Calculated properties

aqueous [Mn(H3SiO4)(OH)(H2O)4], octahedral, sextet, ligand bound by 1 O, protonated at O ×3; ligand, in any protonation state: silicate
functional: B3LYP-D4/C-PCM with no outer waters
Mn–O(ligand) bond length: 2.095 Å
Mn–OH distance: 2.087 Å
shortest manganese–water bond length: 2.287 Å
longest Mn–OH2 bond length: 2.330 Å

InGaZnO4 in a low-density amorphous state at 4.75 g/cm³, mean spectrum of 8 random O atoms, quenched structure 8, no defects, broadening of 1 eV, energy axis shifted so the ZnO peak matches experiment
functional: r2SCAN with a full core hole
remark: such values missed their lab check; a learned potential made the glass
X-ray absorption onset E_onset at the O K edge (0.25 Mb criterion): 531.64 eV
normalized first moment of the O K-edge XAS spectrum over 528–548 eV: 538.48 eV
location of the 1st of 2 maxima in the O K-edge absorption cross-section: 533.7 eV
O K-edge absorption peak energy (2nd of 2 peaks): 537.1 eV

clean α-Al2O3(0001) surface, ordered monolayer of the carboxylic acid C8H8O2 (R-COOH → RCOO* + H*, R = benzyl, H* on a surface anion), areal density 5.11 nm⁻², 2-molecule supercell
functional: rev-vdW-DF2
remark: this kind of calculation missed its lab check; includes a rearrangement of the surface
ML thickness (top atom of uncoated substrate to top atom of film, leaving out H): 7.8 Å

ferroelectric orthorhombic HfO2, pair made of a Zr atom occupying a Hf lattice site and a Si atom occupying a Hf lattice site (Zr_{Hf}–Si_{Hf}), charge +1, spin 1/2, about C1 symmetry, nucleus: Hf with 7 O at 2.05 to 2.32 Å, 3.54 Å from the atom with the most spin
functional: PBEsol on HSE06 geometries
remark: the electron may be partly the host's own; the isotropic part lacks core polarization
A_iso(¹⁷⁷Hf): -5.70 MHz
dipolar ¹⁷⁷Hf hyperfine coupling constant T (A∥ = a_iso + 2T): 0.16 MHz

2H-AlN, pair made of a Zr atom occupying an Al lattice site and an Y atom occupying an Al lattice site (Zr_{Al}–Y_{Al}), lowest-energy configuration for each charge state
functional: HSE06
remark: its two charges lie on unlike sites or axes; not checked against measurements
acceptor ionization energy (0/−): 4.92 eV
shift per unit pressure of the (0/-1) defect level measured from the valence band edge, ET − EV: 7 meV/GPa
d[EC − ε(0/-1)]/dP: 36 meV/GPa

wurtzite GaN, pair made of a Ga vacancy defect and a Ca atom occupying a Ga lattice site (Vac_{Ga}–Ca_{Ga}), total magnetic moment 0 μB for q = 0 and 1 μB for q = -1
functional: DD-r2SCAN
mass-weighted displacement ΔQ between charge states 0 and -1: 2.19 amu^½ Å
largest single-atom relaxation between charge states 0 and -1: 0.13 Å

gaseous TMDSO, name: 1,1,3,3-tetramethyldisiloxane
functional: binary-encounter-Bethe (BEB) theory on G0W0 levels//ωB97X-D3(BJ)
remark: this method missed its lab check
maximum total electron ionization cross section σ_max: 21.4 Å²

densified amorphous SiO2, reaction Si-O + NH3 → Si-NH2 + H-O of one molecule with one Si-O bond, at one 1.63 Å bond picked for a low product, with the attacked Si bonded to 4 O, and the leaving O to 2 Si at an angle of 138° to the bond, at the transition state
functional: r2SCAN+rVV10
remark: the glass is a bond-switching model
partial charge of the attacked silicon from Bader analysis: 3.23 e
QTAIM charge of the leaving O atom: -1.54 e
net Bader charge on the reacting molecule's N: -1.54 e
atoms-in-molecules (AIM) net charge of the transferred hydrogen: 0.52 e

P/Hf(0001) (single adatom)
functional: r2SCAN+rVV10
remark: this method missed its lab check on barriers; the program warned about an electronic state; the slab's magnetism may be an artefact
activation energy for adatom hopping along the easiest direction: 0.198 eV

gas-phase dissociation BH(tBu)2⁺ → BH(tBu)⁺ (rearranged) + tBu
functional: ωB97M-V//ωB97X-D3(BJ)
remark: not checked against measurements
dissociation energy (T = 0 K): 0.90 eV

AlH2(MeCp) adsorbed on Al-terminated D023-ZrAl3(110)
functional: detailed balance with unit sticking on r2SCAN+rVV10//rev-vdW-DF2
remark: the same calculation in rev-vdW-DF2 missed its lab check on binding energies
log10 k_des(200 °C) in s⁻¹: -9.9
log10 k_des(300 °C) in s⁻¹: -4.9
log10 k_des(400 °C) in s⁻¹: -1.5

aqueous cleavage of the Si-C bond of SiF3-C≡CH (a cluster model of a low-k film, as made or after a plasma) by OH⁻, associative attack at 1 molar etchant, with 3 more water molecules included explicitly
functional: DLPNO-CCSD(T)/CBS//B3LYP-D4 plus ωB97M-V/SMD solvation
remark: this method missed its lab check; in ωB97M-V/SMD it lies below a neighboring minimum, so is no barrier from that side
G_rel of the 3rd TS (2 H transfers, T = 25 °C, separated reactants as reference): -11.4 kJ mol⁻¹